Computed values

B1 CsI, free carriers (electrons)
functional: r2SCAN with spin–orbit coupling
absolute Seebeck coefficient S(T = 900 K) at doping level N = 1e+18 cm⁻³: -579 uV/K
absolute Seebeck coefficient S(T = 900 K) at doping level N = 1e+19 cm⁻³: -386 uV/K
absolute Seebeck coefficient S(T = 900 K) at doping level N = 1e+20 cm⁻³: -224 uV/K
absolute Seebeck coefficient S(T = 900 K) at doping level N = 1e+21 cm⁻³: -110 uV/K

Bi2O4Zn (C2/m), hole transport
functional: r2SCAN with spin–orbit coupling
absolute Seebeck coefficient S(T = 900 K) at doping level N = 1e+18 cm⁻³: 701 uV/K
absolute Seebeck coefficient S(T = 900 K) at doping level N = 1e+19 cm⁻³: 504 uV/K
absolute Seebeck coefficient S(T = 900 K) at doping level N = 1e+20 cm⁻³: 313 uV/K
absolute Seebeck coefficient S(T = 900 K) at doping level N = 1e+21 cm⁻³: 168 uV/K

AsCaZn (C2/m), free carriers (electrons)
functional: r2SCAN with spin–orbit coupling
remark: The undoped crystal's own electrons and holes change the coefficient by 10 μV/K or more up to 10¹⁸ per cm³ at 600 K and up to 10¹⁹ at 900 K, and the second set's often at heavier doping and lower temperature too. Those values hang on the gap, and on giving electrons and holes the same relaxation time. r2SCAN usually makes a gap too narrow. HSE06 gives these bands a gap of 0.77 eV
absolute Seebeck coefficient S(T = 900 K) at doping level N = 1e+18 cm⁻³: -116 uV/K
absolute Seebeck coefficient S(T = 900 K) at doping level N = 1e+19 cm⁻³: -409 uV/K
absolute Seebeck coefficient S(T = 900 K) at doping level N = 1e+20 cm⁻³: -285 uV/K
absolute Seebeck coefficient S(T = 900 K) at doping level N = 1e+21 cm⁻³: -158 uV/K

O6Sn2Ti (P42/mnm), hole transport
functional: HSE06 with spin–orbit coupling
absolute Seebeck coefficient S(T = 900 K) at doping level N = 1e+18 cm⁻³: 695 uV/K
absolute Seebeck coefficient S(T = 900 K) at doping level N = 1e+19 cm⁻³: 497 uV/K
absolute Seebeck coefficient S(T = 900 K) at doping level N = 1e+20 cm⁻³: 302 uV/K
absolute Seebeck coefficient S(T = 900 K) at doping level N = 1e+21 cm⁻³: 130 uV/K

AgO3Ta (P4/mbm), hole transport
functional: HSE06 with spin–orbit coupling
absolute Seebeck coefficient S(T = 900 K) at doping level N = 1e+18 cm⁻³: 847 uV/K
absolute Seebeck coefficient S(T = 900 K) at doping level N = 1e+19 cm⁻³: 649 uV/K
absolute Seebeck coefficient S(T = 900 K) at doping level N = 1e+20 cm⁻³: 452 uV/K
absolute Seebeck coefficient S(T = 900 K) at doping level N = 1e+21 cm⁻³: 266 uV/K

Al4CaO7 (C2/c), hole transport
functional: HSE06 with spin–orbit coupling
absolute Seebeck coefficient S(T = 900 K) at doping level N = 1e+18 cm⁻³: 732 uV/K
absolute Seebeck coefficient S(T = 900 K) at doping level N = 1e+19 cm⁻³: 533 uV/K
absolute Seebeck coefficient S(T = 900 K) at doping level N = 1e+20 cm⁻³: 334 uV/K
absolute Seebeck coefficient S(T = 900 K) at doping level N = 1e+21 cm⁻³: 124 uV/K

Ba2NCl (R-3m), electrons
functional: r2SCAN with spin–orbit coupling
remark: The undoped crystal's own electrons and holes change the coefficient by 10 μV/K or more up to 10¹⁸ per cm³ at 900 K, and the second set's often at heavier doping and lower temperature too. Those values hang on the gap, and on giving electrons and holes the same relaxation time. r2SCAN usually makes a gap too narrow. HSE06 gives these bands a gap of 1.88 eV
absolute Seebeck coefficient S(T = 900 K) at doping level N = 1e+18 cm⁻³: -650 uV/K
absolute Seebeck coefficient S(T = 900 K) at doping level N = 1e+19 cm⁻³: -476 uV/K
absolute Seebeck coefficient S(T = 900 K) at doping level N = 1e+20 cm⁻³: -281 uV/K
absolute Seebeck coefficient S(T = 900 K) at doping level N = 1e+21 cm⁻³: -111 uV/K

AgCu3In4Te8 (P1), holes
functional: HSE06 with spin–orbit coupling
absolute Seebeck coefficient S(T = 900 K) at doping level N = 1e+18 cm⁻³: 499 uV/K
absolute Seebeck coefficient S(T = 900 K) at doping level N = 1e+19 cm⁻³: 393 uV/K
absolute Seebeck coefficient S(T = 900 K) at doping level N = 1e+20 cm⁻³: 208 uV/K
absolute Seebeck coefficient S(T = 900 K) at doping level N = 1e+21 cm⁻³: 75 uV/K

orthorhombic BaNb2O6 (C2221), free carriers (electrons)
functional: HSE06 with spin–orbit coupling
absolute Seebeck coefficient S(T = 900 K) at doping level N = 1e+18 cm⁻³: -769 uV/K
absolute Seebeck coefficient S(T = 900 K) at doping level N = 1e+19 cm⁻³: -571 uV/K
absolute Seebeck coefficient S(T = 900 K) at doping level N = 1e+20 cm⁻³: -372 uV/K
absolute Seebeck coefficient S(T = 900 K) at doping level N = 1e+21 cm⁻³: -172 uV/K

B3O9RbZn4 (P2/c), hole transport
functional: HSE06 with spin–orbit coupling
absolute Seebeck coefficient S(T = 900 K) at doping level N = 1e+18 cm⁻³: 789 uV/K
absolute Seebeck coefficient S(T = 900 K) at doping level N = 1e+19 cm⁻³: 591 uV/K
absolute Seebeck coefficient S(T = 900 K) at doping level N = 1e+20 cm⁻³: 392 uV/K
absolute Seebeck coefficient S(T = 900 K) at doping level N = 1e+21 cm⁻³: 188 uV/K

CuDyO8W2 (P-1), free carriers (electrons)
functional: DFT-HSE06
absolute Seebeck coefficient S(T = 900 K) at doping level N = 1e+18 cm⁻³: -739 uV/K
absolute Seebeck coefficient S(T = 900 K) at doping level N = 1e+19 cm⁻³: -541 uV/K
absolute Seebeck coefficient S(T = 900 K) at doping level N = 1e+20 cm⁻³: -344 uV/K
absolute Seebeck coefficient S(T = 900 K) at doping level N = 1e+21 cm⁻³: -155 uV/K

Bi2O12S3 (C2/c), hole transport
functional: r2SCAN with spin–orbit coupling
absolute Seebeck coefficient S(T = 900 K) at doping level N = 1e+18 cm⁻³: 814 uV/K
absolute Seebeck coefficient S(T = 900 K) at doping level N = 1e+19 cm⁻³: 615 uV/K
absolute Seebeck coefficient S(T = 900 K) at doping level N = 1e+20 cm⁻³: 417 uV/K
absolute Seebeck coefficient S(T = 900 K) at doping level N = 1e+21 cm⁻³: 216 uV/K

pseudocubic Si3P4 (P-43m), holes
functional: r2SCAN with spin–orbit coupling
remark: The undoped crystal's own electrons and holes change the coefficient by 10 μV/K or more up to 10¹⁸ per cm³ at 600 K and up to 10¹⁹ at 900 K, and the second set's often at heavier doping and lower temperature too. Those values hang on the gap, and on giving electrons and holes the same relaxation time. r2SCAN usually makes a gap too narrow. HSE06 gives these bands a gap of 1.02 eV
absolute Seebeck coefficient S(T = 900 K) at doping level N = 1e+18 cm⁻³: 83 uV/K
absolute Seebeck coefficient S(T = 900 K) at doping level N = 1e+19 cm⁻³: 379 uV/K
absolute Seebeck coefficient S(T = 900 K) at doping level N = 1e+20 cm⁻³: 385 uV/K
absolute Seebeck coefficient S(T = 900 K) at doping level N = 1e+21 cm⁻³: 201 uV/K

AgBa2CuF2S2 (P-4m2), hole transport
functional: HSE06 with spin–orbit coupling
absolute Seebeck coefficient S(T = 900 K) at doping level N = 1e+18 cm⁻³: 726 uV/K
absolute Seebeck coefficient S(T = 900 K) at doping level N = 1e+19 cm⁻³: 528 uV/K
absolute Seebeck coefficient S(T = 900 K) at doping level N = 1e+20 cm⁻³: 329 uV/K
absolute Seebeck coefficient S(T = 900 K) at doping level N = 1e+21 cm⁻³: 135 uV/K

GaNOZn (Pca21), hole transport
functional: r2SCAN with spin–orbit coupling
absolute Seebeck coefficient S(T = 900 K) at doping level N = 1e+18 cm⁻³: 757 uV/K
absolute Seebeck coefficient S(T = 900 K) at doping level N = 1e+19 cm⁻³: 559 uV/K
absolute Seebeck coefficient S(T = 900 K) at doping level N = 1e+20 cm⁻³: 362 uV/K
absolute Seebeck coefficient S(T = 900 K) at doping level N = 1e+21 cm⁻³: 178 uV/K

Bi2C3O9 (I213), hole transport
functional: HSE06 with spin–orbit coupling
absolute Seebeck coefficient S(T = 900 K) at doping level N = 1e+18 cm⁻³: 757 uV/K
absolute Seebeck coefficient S(T = 900 K) at doping level N = 1e+19 cm⁻³: 558 uV/K
absolute Seebeck coefficient S(T = 900 K) at doping level N = 1e+20 cm⁻³: 361 uV/K
absolute Seebeck coefficient S(T = 900 K) at doping level N = 1e+21 cm⁻³: 170 uV/K